formula  symmetry  system  theory  remark  result  expt.
LiReO4 (lithium perrhenate)  I-4  -  mBEEF  doubtful  E_f -1.97 eV per atom  LiReO4 (phase not stated): formation enthalpy -1060.4 kJ/mol (298.15 K)
Ga4V2Sc  I4/mmm  -  SevenNet-l3i5 (machine-learned potential)  -  mean atomic volume 15.7 Å^3/atom  -
AgCaSeCl  R-3m  -1.5% biaxial strain parallel to (0001)  r2SCAN+D3(BJ)  -  lowest optical-branch frequency at the BZ center (negative for an imaginary mode) 51.60 cm-1  -
Ga4CdMgO8  F-43m  -  r2SCAN  -  electron band mass 0.27 m_0  -
WZrS2Se2  P3m1  +0.8% biaxial strain in the (0001) plane  r2SCAN+rVV10  -  lattice constant a 3.450 angstrom; c-axis length 12.68 angstrom; density ρ 6.317 g/cm3; average nearest-neighbor distance 2.540 angstrom; shortest center-to-vertex distance in the Se coordination polyhedron 2.574 angstrom; longest Se–X distance (X = first-shell neighbor) 2.666 angstrom  -
Zn2IrGe  P6_3/mmc  -  PBEsol  -  ρ(300 K) 19.3 μΩ cm  -
TiGeO4  I-4m2  -3.6% biaxial strain in the (110) plane, other dimensions held  rigid-ion Morse (force field)  -  strain energy per atom 45.30 meV atom⁻¹; half-trace of the in-plane stress tensor (compression negative) -20.21 GPa  -
ZrSe  P4/nmm  -  PBEsol  -  mean atomic volume 19.6 Å^3/atom  -
LiGeAs  R3m  -  HSE06  -  mean atomic volume 20.4 Å^3/atom  -
AuAgCs3I  I4/mmm  -  PBEsol  -  harmonic average of the effective mass of holes over crystal directions 0.247 m_0; polycrystalline shear modulus in the Voigt-Reuss-Hill approximation 7.08 GPa; VRH-averaged elastic modulus E 17.72 GPa; maximum zone-centre vibrational frequency of the computational cell 76.48 cm-1; mixing energy relative to Cs3Au2I and Cs3Ag2I in the P4/mmm structure 2.512 meV atom⁻¹; Hill-averaged Poisson ratio 0.252  -
TeS  P1  -2% biaxial strain in the (001) plane  PBEsol  -  lattice constant a 3.985 angstrom; b-axis lattice constant 4.093 angstrom; c-axis length 10.62 angstrom; density ρ 5.211 g/cm3; average nearest-neighbor distance 2.392 angstrom; shortest center-to-vertex distance in the Te coordination polyhedron 2.520 angstrom  -
B2PSb  R3m  +4.5% (0001) biaxial strain, out-of-plane dimension fixed  HSEsol  -  calculated smallest direct gap 1.493 eV  -
TiCsO6I  P312  -3% biaxial strain parallel to (0001)  r2SCAN+D3(BJ)  -  εs 9.1  -
Ba2GeSiN4  I-4  -  PBEsol  -  c13 99.47 GPa; c33 129.9 GPa; c44 60.83 GPa; Hill-averaged Poisson ratio 0.322; polycrystalline longitudinal elastic wave velocity vl 5.645 km/s; polycrystalline shear wave velocity 2.895 km/s  -
AlCu2Ag  P-6m2  -  mBEEF  -  E_f -0.07 eV per atom  -
RhMn  Pm-3m  -  HSE06  -  mean density of states in a window of roughly ±0.2 eV centred on EF 0.467 states/eV per atom; degree of spin polarisation around EF 6.67 %; highest spin moment of any atom 4.309 Bohr magnetons  RhMn (tetragonal CuAu (L1_0) type, P4/mmm): ordered moment 2.3 μB (for Mn, 77 K, neutron diffraction)
vacancy-ordered double perovskite rubidium hexabromostannate  -  +2.25% (001) biaxial strain, out-of-plane dimension fixed  PBE0@PBE  -  calculated smallest direct gap 3.134 eV  -
Pd2Lu2Ge  Immm  -  HSE06  doubtful: it includes the strain energy of another functional's geometry  E_f -1.00 eV per atom  -
HfTi2Rh2NiAl3  Amm2  -  HSE06  -  mean density of states in a window of roughly ±0.2 eV centred on EF 0.128 states/eV per atom  -
CaCo2GeP  I4mm  -  HSE06  doubtful: it includes the strain energy of another functional's geometry  E_f -0.49 eV per atom  -
LaAuMn2  R3m  -  r2SCAN  not the ground state  density ρ 7.881 g/cm3; average nearest-neighbor distance 2.801 angstrom; lattice constant a 4.559 angstrom; c-axis length 15.65 angstrom; first-shell ⟨d⟩ at the Mn site 2.926 angstrom  -
CaSb2O6 (calcium metaantimonate)  C2/m  -  HSE06  -  calculated band gap Eg 3.61 eV  CaSb2O6 (layered structure, P-31m): band gap 3.6 eV
Ga2In2TeS5  Cm  -  rVV10  -  mean atomic volume 25.0 Å^3/atom  -
Ti5Rh4Ru  P4/mmm  -  PBEsol  -  E_f -0.73 eV per atom  -
Ti2SiAsTe2  P-4m2  -  PBEsol+DMFT  -  max. long-lived d moment (PM state) 0.110 Bohr magnetons; maximum short-time (τ = 0) d-shell moment 1.613 Bohr magnetons; quasiparticle mass enhancement 1.140  -
IrGaO4  Cmmm  -  PBEsol  -  mean density of states in a window of roughly ±0.4 eV centred on EF 0.529 states/eV per atom  -
ZnNi2Sc3  P4/mmm  +1.2% biaxial strain parallel to (100)  PBEsol  -  mean density of states in a window of roughly ±0.2 eV centred on EF 0.688 states/eV per atom; strain energy per atom 2.482 meV atom⁻¹; half-trace of the in-plane stress tensor (compression negative) 1.884 GPa  -
KHBr2  C2/c  -  r2SCAN+D3(BJ)-ATM  -  harmonic average of the effective mass of holes over crystal directions 1.269 m_0  -
NaYSTe  R3m  -  PET-MAD-S 1.6 (machine-learned potential)  -  E_f -1.81 eV per atom  -
K2SnMg2Te4  C2/m  -  LDA  doubtful  harmonic average of the effective mass of holes over crystal directions 0.577 m_0  -
Ga2InB2As5  R3m  -  PBEsol  -  compression modulus 78 GPa  -
Sn2InNi3  P6/mmm  +3% biaxial strain parallel to (0001)  HSE06  -  mean atomic volume 17.7 Å^3/atom  -